DFT results

compound	space group	method	remark	highest Γ-point phonon frequency [1/cm]
Pt4PdAu	P4/mmm	EAM (force field)	without LO-TO splitting	180